Calculations on electron carriers in rhombohedral ZnIn2SnO6 (R3) with HSE06+SOC yield a maximum power factor per unit relaxation time (PF/τ) at 300 K of 1.9 ×10¹⁰ W/(m K² s), a maximum power factor per unit relaxation time (PF/τ) at 600 K of 5.4 ×10¹⁰ W/(m K² s) and a maximum power factor per unit relaxation time (PF/τ) at 900 K of 9.7 ×10¹⁰ W/(m K² s).
Calculations on electron carriers in orthorhombic sodium trichloromercurate (Pnma) with HSE06+SOC yield a maximum power factor per unit relaxation time (PF/τ) at 300 K of 3.0 ×10¹⁰ W/(m K² s), a maximum power factor per unit relaxation time (PF/τ) at 600 K of 7.8 ×10¹⁰ W/(m K² s) and a maximum power factor per unit relaxation time (PF/τ) at 900 K of 13 ×10¹⁰ W/(m K² s).
Calculations on electron carriers in hexagonal Sr4Ta2O9 (P63/m) with HSE06+SOC yield a maximum power factor per unit relaxation time (PF/τ) at 300 K of 2.9 ×10¹⁰ W/(m K² s), a maximum power factor per unit relaxation time (PF/τ) at 600 K of 6.2 ×10¹⁰ W/(m K² s) and a maximum power factor per unit relaxation time (PF/τ) at 900 K of 8.4 ×10¹⁰ W/(m K² s).
Calculations on p-type conduction in orthorhombic ordered GeSe0.5S0.5 (Pmc21) with HSE06+SOC yield a maximum power factor per unit relaxation time (PF/τ) at 300 K of 11 ×10¹⁰ W/(m K² s), a maximum power factor per unit relaxation time (PF/τ) at 600 K of 33 ×10¹⁰ W/(m K² s) and a maximum power factor per unit relaxation time (PF/τ) at 900 K of 55 ×10¹⁰ W/(m K² s).